r²SCAN+U and HSE06 predicts that tavorite-type Fe(SO₄)F [C2/c] has a static permittivity of 9.